Calculated properties

Calculations on a C atom (in C6H16HfN2; bonded to 3 H and N; one of 2 alike) of the adsorbed product of the step O-H* + O-Hf(NEtMe)3* → (O)2Hf(NEtMe)2* + HNEtMe (earlier: Hf(NEtMe)4 binds at O-H and loses NEtMe as HNEtMe) on a-InGaZnO4 (6.9 OH/nm²) (coverage 0.86 per nm²) with r²SCAN ΔSCF on r²SCAN+rVV10 geometries (remark: not checked against measurements; one small patch, and a learned potential made the glass; the surface is metastable, as it has a lower form; the product may have lower forms) yield a C 1s CLS referenced to C bonded to 3 H and N in free Hf(NMeEt)4, average of 4 like atoms of 0.04 eV, an initial-state term of the C 1s BE shift, ref. C bonded to 3 H and N in gaseous Hf(NEtMe)4 (average of 4 such atoms) of 0.59 eV and a C 1s core-level shift, final-state (screening) term, referenced to the average over 4 C bound to 3 H and N in gaseous TEMAH of -0.55 eV. With HSE06 ΔSCF on r²SCAN+rVV10 geometries, we obtain for a C atom (in C5HF6O2; bonded to H and 2 C) of reacted hexafluoroacetylacetone (enol) (split into C5HF6O2 (on Sn) and H (on O)) on pristine rutile SnO2(110) (coverage 0.78 per nm²) (remark: not checked against measurements; other products may be lower) a C 1s core-level shift relative to C bonded to H and 2 C in gas-phase Hhfac of -0.98 eV. With r²SCAN ΔSCF on r²SCAN+rVV10 geometries, we obtain for a C atom (in a molecule with no bond to the surface; bonded to 3 H and C; one of 6 alike) of intact adsorbed W(NtBu)2(NMe2)2 on α-cristobalite SiO2(101) with 2.4 OSiMe3 and 2.4 OH per nm² (coverage 0.61 per nm²) (remark: not checked against measurements; one of several forms of this termination) a core-level C 1s binding-energy shift (relative to C bonded to 3 H and C in gaseous W(NtBu)2(NMe2)2) of -0.63 eV, an initial-state part of the C 1s shift (relative to C bonded to 3 H and C in gaseous W(NtBu)2(NMe2)2) of -0.11 eV and a final-state (screening) part of the C 1s shift (relative to C bonded to 3 H and C in gaseous W(NtBu)2(NMe2)2) of -0.52 eV. Calculations on a C atom (bonded to 2 H, N and C; C-N 1.46 Å, C-C 1.53 Å; one of 2 alike) of intact adsorbed Hf(NEtMe)4 on bare Si(100) in the p(2×2) buckled-dimer reconstruction (coverage 0.42 per nm²) with HSE06 ΔSCF on r²SCAN+rVV10 geometries (remark: not checked against measurements) yield a C 1s binding energy shift relative to C bonded to 2 H, N and C in gas-phase Hf(NEtMe)4 of -0.28 eV. With PBEsol ΔSCF on r²SCAN+rVV10 geometries, we obtain for a C atom (bonded to H, O and 2 C; one of 4 alike) of intact adsorbed Ti(OiPr)4 on bare α-Al2O3 (0001) substrate (coverage 0.73 per nm²) (remark: not checked against measurements) a core-level C 1s binding-energy shift (relative to C bonded to H, O and 2 C in gaseous Ti(OiPr)4) of -0.26 eV. Calculations on a C atom (bonded to 2 H, N and C) of intact adsorbed HNEtMe on surface-hydroxylated m-HfO2(-111) (2.3 OH_t and 2.3 OH_br per nm²) (coverage 0.76 per nm²) with r²SCAN ΔSCF on r²SCAN+rVV10 geometries (remark: not checked against measurements) yield a core-level C 1s binding-energy shift (relative to C bonded to 2 H, N and C in gaseous HNEtMe) of -0.45 eV, an initial-state part of the C 1s shift (relative to C bonded to 2 H, N and C in gaseous HNEtMe) of 0.84 eV and a final-state (screening) part of the C 1s shift (relative to C bonded to 2 H, N and C in gaseous HNEtMe) of -1.29 eV. With PBEsol ΔSCF on r²SCAN+rVV10 geometries, we obtain for a C atom (bonded to H and 2 C; one of 4 alike) of intact adsorbed benzotriazole on bare TiN(100) (coverage 0.86 per nm²) (remark: not checked against measurements) a core-level C 1s binding-energy shift (relative to C bonded to H and 2 C in gaseous benzotriazole, a mean over 4 such atoms, after adding the adsorbate-free surface's work function) of -3.19 eV. With PBEsol ΔSCF on r²SCAN+rVV10 geometries, we obtain for a C atom (bonded to H, 2 C and Mg; one of 2 alike) of intact adsorbed MgCp2 on Mo(110) (clean surface) (coverage 0.89 per nm²) (remark: not checked against measurements; partly dissociated, with a bond stretched by over 18%) a core-level C 1s binding-energy shift (relative to C bonded to H, 2 C and Mg in gaseous MgCp2, after adding the adsorbate-free surface's work function) of -0.69 eV. With HSE06 ΔSCF on r²SCAN+rVV10 geometries, we obtain for a C atom (bonded to O and 2 C; one of 2 alike) of intact adsorbed acetylacetone (enol) on bare GaAs(110) (coverage 0.74 per nm²) (remark: not checked against measurements; less sure, as electrons probably drifted into a level that the hole pulls down) a C 1s XPS chemical shift vs. C bonded to O and 2 C in gaseous acetylacetone, C–O 1.25 Å, C–C 1.43–1.50 Å of -0.83 eV. Calculations on a C atom (bonded to 2 H, C and Al; one of 2 alike) of intact adsorbed AlEt3 on clean AlN(10-10) slab (coverage 1.08 per nm²) with PBEsol ΔSCF on r²SCAN+rVV10 geometries (remark: not checked against measurements; partly dissociated, with a bond stretched by over 18%; at best metastable, as a reacted form is lower) yield a core-level shift (CLS) of C 1s relative to carbon bonded to 2 H, one C and one Al in the free AlEt3 molecule of -0.79 eV. Calculations on a C atom (in C7H12NOZr; bonded to 3 H and N; one of 2 alike) of the adsorbed product of the step O-Zr(C5H5)(NMe2)2* + H2O → O-Zr(C5H5)(NMe2)(OH)* + HNMe2 (earlier: ZrCp(NMe2)3 binds at O-H and loses NMe2 as HNMe2) on a-Ta2O5 (4.7 OH/nm²) (coverage 0.79 per nm²) with PBEsol ΔSCF on r²SCAN+rVV10 geometries (remark: not checked against measurements; one small patch, and a learned potential made the glass; the surface is metastable, as it has a lower form; the product may have lower forms) yield a ΔBE(C 1s) relative to C bound to 3 H and N in CpZr(NMe2)3 vapor of -0.38 eV. Calculations on a C atom (bonded to 2 H, O and C) of intact adsorbed SiMe3(OEt) on monoclinic ZrO2(-111) hydroxylated to 4.5 bridged OH groups/nm² (coverage 0.75 per nm²) with r²SCAN ΔSCF on r²SCAN+rVV10 geometries (remark: not checked against measurements; a bond of the surface opens) yield a core-level C 1s binding-energy shift (relative to C bonded to 2 H, O and C in gaseous SiMe3(OEt)) of -0.22 eV, an initial-state part of the C 1s shift (relative to C bonded to 2 H, O and C in gaseous SiMe3(OEt)) of 0.97 eV and a final-state (screening) part of the C 1s shift (relative to C bonded to 2 H, O and C in gaseous SiMe3(OEt)) of -1.19 eV. Calculations on a C atom (bonded to 1 C at 1.69 Å and 3 Si at 1.91 to 1.96 Å; bonded to the added C; 6.4 Å into the 4H-SiC from the interface at the Si face (0001) of 4H-SiC) at C on Si's site (charge 0; 5.8 Å into the 4H-SiC from the interface at the Si face (0001) of 4H-SiC) in a stack of SiO2 on the (0001) and (000-1) surfaces of 4H-SiC with PBEsol ΔSCF on HSE06 geometries (remark: atoms' shifts narrowly missed their lab check; one small model of the interface) yield a C 1s core-level shift relative to the mean binding energy inside defect-free 4H-SiC of 0.61 eV, an initial-state term of the C 1s XPS chemical shift, measured from the mean peak position within the 4H-SiC of the defect-free model of 0.79 eV and a final-state contribution to the C 1s core-level shift relative to the mean line inside defect-free 4H-SiC of -0.18 eV. With r²SCAN ΔSCF on r²SCAN+rVV10 geometries, we obtain for a C atom (in C4H10Al; bonded to 2 H, C and Al; C-C 1.54 Å, C-Al 2.07 Å) of reacted AlEt3 (split into C4H10Al (on O) and C2H5 (on Zn)) on hydroxylated (0001) surface of wurtzite ZnO with 5.6 bridging OH groups per nm² (coverage 0.92 per nm²) (remark: not checked against measurements; the slab has an unscreened polarization field; other products may be lower) a core-level shift (CLS) of C 1s relative to carbon bonded to 2 H, one C and one Al in the free AlEt3 molecule of -2.22 eV, an initial-state C 1s CLS referenced to C bonded to 2 H, C and Al in AlEt3 vapor of -0.68 eV and a ΔBE_FS of C 1s relative to C bonded to 2 H, C and Al in gaseous TEAl of -1.54 eV. With HSE06 ΔSCF on r²SCAN+rVV10 geometries, we obtain for a C atom (bonded to 3 H and C) of intact adsorbed acetic acid on clean 4H-SiC(11-20) surface (coverage 0.93 per nm²) (remark: not checked against measurements; at best metastable, as a reacted form is lower) a C 1s XPS chemical shift referenced to the C atom bonded to C and 3 H in the free AcOH molecule of -1.54 eV. With PBEsol ΔSCF on r²SCAN+rVV10 geometries, we obtain for a C atom (bonded to H, 2 C and Hf; one of 5 alike) of intact adsorbed HfCp(NMe2)3 on Pd(111) (clean surface) (coverage 0.95 per nm²) (remark: not checked against measurements; the hole is probably overscreened in this small cell; a charge-transfer final state, so the main line may lie higher) a core-level C 1s binding-energy shift (relative to C bonded to H, 2 C and Hf in gaseous HfCp(NMe2)3, after adding the adsorbate-free surface's work function) of 0.51 eV. With r²SCAN ΔSCF on r²SCAN+rVV10 geometries, we obtain for a C atom (bonded to H and 2 C, and to Rh of the surface; one of 4 alike) of intact adsorbed RuCp2 on Rh(111) (clean surface) (coverage 1.01 per nm²) (remark: not checked against measurements; partly dissociated, with a bond stretched by over 18%; at best metastable, as a reacted form is lower) an E_B(C 1s) + Φ(adsorbate-free surface) − E_B(C 1s, C bonded to H, 2 C and Ru in RuCp2 gas) of -1.27 eV, an initial-state part of the C 1s shift (relative to C bonded to H, 2 C and Ru in gaseous RuCp2, after adding the adsorbate-free surface's work function) of 1.30 eV and a final-state (screening) part of the C 1s shift (relative to C bonded to H, 2 C and Ru in gaseous RuCp2, after adding the adsorbate-free surface's work function) of -2.57 eV. With PBEsol ΔSCF on r²SCAN+rVV10 geometries, we obtain for a C atom (bonded to 3 C) of intact adsorbed Ru(EtCp)2 on adsorbate-free (100) surface of Si0.5Ge0.5 with p(2×2)-ordered tilted dimers (coverage 0.82 per nm²) (remark: not checked against measurements; one random arrangement of the alloy; partly dissociated, with a bond stretched by over 18%; less sure, as electrons probably drifted into a level that the hole pulls down) a core-level C 1s binding-energy shift (relative to C bonded to 3 C and Ru in gaseous Ru(EtCp)2) of -0.94 eV. Calculations on a C atom (in C2F3O2; bonded to 2 O and C) of the adsorbed product of the step OH* + CF3COOH → O2CCF3* + H2O on bixbyite-phase In2O3(111) after hydroxylation, with 3.4 OH/nm² in bridging positions (coverage 0.56 per nm²) with HSE06 ΔSCF on r²SCAN+rVV10 geometries (remark: not checked against measurements; the product may have lower forms; less sure, as electrons probably drifted into a level that the hole pulls down) yield a C 1s XPS chemical shift referenced to the C atom bonded to C and 2 O in the free CF3COOH molecule of -2.86 eV. With PBEsol ΔSCF on r²SCAN+rVV10 geometries, we obtain for a C atom (in C8H24N4Ta; bonded to 3 H and N; one of 8 alike) of the adsorbed product of the step Ta(NMe2)5 → Ta(NMe2)4* + NMe2* on bare W(110) (coverage 0.88 per nm²) (remark: not checked against measurements; the product may have lower forms) a C 1s XPS chemical shift vs. C bonded to 3 H and N in gas-phase Ta[N(CH3)2]5 (adsorbate-free surface work function added) of -0.07 eV. Calculations on a C atom (in C9H21O3Ti; bonded to H, O and 2 C; one of 3 alike) of the adsorbed product of the step O-H* + Ti(OiPr)4 → O-Ti(OiPr)3* + iPrOH on Ge(100)-(2×1) with every dimer capped by one OH and one H, the OH groups aligned on one side of the row (coverage 0.78 per nm²) with HSE06 ΔSCF on r²SCAN+rVV10 geometries (remark: not checked against measurements; the product may have lower forms) yield a core-level C 1s binding-energy shift (relative to C bonded to H, O and 2 C in gaseous Ti(OiPr)4) of -0.49 eV. With HSE06 ΔSCF on r²SCAN geometries, we obtain for the C-W pair (C_O–W_Hf) in HfO4Zr [Pc] (polar orthorhombic phase, Hf and Zr in alternate (001) planes, charge -2, on the O site with 2 Hf at 2.13 to 2.25 Å and 2 Zr at 2.13 to 2.26 Å, atom: C with 1 W at 1.87 Å, 2 Zr at 2.19 to 2.26 Å and 1 Hf at 2.25 Å, part of the defect) (remark: such values missed their lab check) a C 1s core-level binding energy shift relative to substitutional C on the O site in charge state -2 of 1.05 eV. Calculations on a C atom (bonded to 3 H and Si; one of 6 alike) of intact adsorbed SiMe3(NHSiMe3) on clean h-La2O3(0001) surface (coverage 0.83 per nm²) with r²SCAN ΔSCF on r²SCAN+rVV10 geometries (remark: not checked against measurements; a little less sure, as it converged slowly) yield a core-level C 1s binding-energy shift (relative to C bonded to 3 H and Si in gaseous SiMe3(NHSiMe3)) of -0.43 eV and a final-state (screening) part of the C 1s shift (relative to C bonded to 3 H and Si in gaseous SiMe3(NHSiMe3)) of -0.81 eV. With all-electron r²SCAN ΔSCF on r²SCAN+rVV10 geometries, we obtain for a C atom (bonded to 2 H and 2 C; one of 2 alike) of gaseous 1,3-cyclohexadiene (chd) (isolated molecule) a ΔBE(C 1s) vs. gas-phase CH4 (reference C bonded to 4 H) of -0.16 eV. With RPBE ΔSCF on r²SCAN+rVV10 geometries, we obtain for a C atom (bonded to 2 H, C and Ru, and to Ru of the surface) of intact adsorbed (2,4-dimethylpentadienyl)(ethylcyclopentadienyl)ruthenium on bare RuAl(110) (coverage 1.00 per nm²) (remark: not checked against measurements; partly dissociated, with a bond stretched by over 18%) a core-level C 1s binding-energy shift (relative to C bonded to 2 H, C and Ru in gaseous Ru(EtCp)(dmpd), after adding the adsorbate-free surface's work function) of -0.15 eV. Calculations on the B-Mg pair (B_C–Mg_C) in cubic C [Fd-3m] (charge -1, atom: C with 1 B at 1.52 Å, 3 C at 1.54 to 1.57 Å and 1 Mg at 2.40 Å, 1.5 Å from the defect) with r²SCAN ΔSCF (remark: such values missed their lab check; one k-point can split like atoms by about 0.3 eV) yield a ΔBE(C 1s) vs. defect-free bulk of -0.96 eV, a C 1s BE shift due to initial-state effects, relative to the perfect lattice of -0.95 eV and a final-state contribution to the C 1s core-level shift relative to the perfect crystal of -0.01 eV.